Calculated properties

## bare noncrystalline HfO$_{2}$, reaction [C6H5N]H* + Hf(NMe2)4 → [C6H5N]Hf(NMe2)3* + HNMe2 (Hf(NMe2)4 = tetrakis(dimethylamido)hafnium) at a full inhibitor layer of aniline (bound by aniline → C6H6N* + H*; 1.7 per nm²), 1.19 nm² cell
ωB97M-V//r2SCAN+rVV10 results
remark: not checked against measurements; one patch of a glass that a learned potential made
transition-state energy (relative to the separated reactants): 0.23 eV
activation barrier (from the adsorbed state): 2.19 eV
reaction energy (from the separated reactants to the adsorbed products): -0.78 eV
reaction energy (from the separated reactants to the separated products): -0.40 eV

## TiN(111), with a full layer of NH in the places of the next N, reaction Ru(dmbd)(CO)3 → Ru(dmbd)(CO)2* + CO (Ru(dmbd)(CO)3 = tricarbonyl(2,3-dimethylbutadiene)ruthenium), 0.93 nm² cell, gas at 10 Pa
transition-state theory on rev-vdW-DF2//r2SCAN+rVV10 results
remark: this method missed its lab check on sticking probabilities; a product has no bond to the surface, and might desorb; the saddle may be that of another motion
log10 of the net rate per site in s⁻¹, ignoring competing reactions (150 °C): -12.9
log10 of the net rate per site in s⁻¹, ignoring competing reactions (250 °C): -10.4
log10 of the net rate per site in s⁻¹, ignoring competing reactions (350 °C): -8.6
log10 of the net rate per site in s⁻¹, ignoring competing reactions (450 °C): -7.4

## amorphous SiO$_{2}$ surface with an OH density of 4.1 nm⁻², tricarbonyl(trimethylenemethane)ruthenium adsorbed on a full inhibitor layer of phenol (bound by phenol + OH* → C6H5O* + H2O; 4.1 per nm²), less one molecule per cell,, 1.45 nm² cell
HSE06-D3(BJ)//r2SCAN+rVV10 results
remark: not checked against measurements; one patch of a glass that a learned potential made; the slab has a lower form
molecular adsorption energy (negative if bound): -0.67 eV